Computed values

1. AlNb3 [P42/n], (210) surface plane: r²SCAN E_vac − EF 4.0 eV
2. ordered CdSb0.5As0.5 [Pca21], (010) surface plane: r2SCAN+rVV10 E_vac − E_VBM 4.9 eV
3. Ni2FeGe3 [Pnma], (111) surface plane: PBEsol E_vac − EF 4.8 eV
4. TaMgLaCaO6 [P21]: r²SCAN energy change ΔE on sulphurisation with H2S -0.14 eV per H₂S
5. SnAu2Cs2 [P42/mmc]: HSE06 theoretical electronic band gap 0.0 eV
6. V2Mo5N8 [P31m]: r²SCAN theoretical electronic band gap 0.0 eV
7. Zn2CuRu [Fm-3m]: r²SCAN bulk modulus K 173 GPa
8. Rb10MnGa3Al6O24H4 [P1]: HSE06 theoretical electronic band gap 1.5 eV
9. Co2ZrY2 [P4/mbm]: PBEsol formation energy per atom -0.2 eV per atom
10. PdLi23Te12 [P-4m2]: r²SCAN bulk modulus K 28 GPa
11. AuBa5Sb3 [P63/mcm]: r²SCAN net magnetization 0.0 Bohr magnetons per atom
12. LaVF7 [P21/c]: the learned potential PET-OMat, at its own relaxed structure and not DFT's equilibrium volume predicted by a machine-learned interatomic potential 17.22 Å3/atom